Computed values

Q: What does vdW-DF3-opt2 give for SnMo2Ge [R3m] (remark: doubtful: it includes the strain energy of another functional's geometry)?
A: The energy of formation is 0.3 eV/atom.

Q: What does r²SCAN give for Ca3ScPt4 [P4/mmm]?
A: The energy of formation is -1.0 eV/atom.

Task: estimate the r²SCAN result for NiRu7 [Fm-3m].
Answer: energy of formation 0.2 eV/atom

Q: What does HSE06 give for Cu3CaSi2 [P6/mmm] (remark: doubtful: it includes the strain energy of another functional's geometry)?
A: The energy of formation is -0.2 eV/atom.

Task: estimate the GGA-PBEsol result for SnMnNa2Se4 [I-4].
Answer: energy of formation -0.6 eV/atom

Task: estimate the LDA result for As2Se3S [Cm] (remark: doubtful: it includes the strain energy of another functional's geometry).
Answer: energy of formation -0.1 eV/atom

Q: What does r2SCAN+rVV10 give for Ti2ScB6 [P6/mmm]?
A: The energy of formation is -1.1 eV/atom.

Task: estimate the GGA-PBEsol result for La3O [P6322].
Answer: energy of formation -1.4 eV/atom

Q: What does MACE-MPA-0 (machine-learned potential) give for HgMg5STe5 [Pmm2]?
A: The energy of formation is -0.8 eV/atom.

Q: What does r²SCAN give for Au2Ca4O [P2_1/m]?
A: The energy of formation is -1.3 eV/atom.

Task: estimate the PET-OMat-S (machine-learned potential) result for Hg4SnSeTe4 [Imm2].
Answer: energy of formation -0.2 eV/atom

Q: What does MACE-MPA-0 (machine-learned potential) give for TaNbCo4 [F-43m]?
A: The energy of formation is -0.2 eV/atom.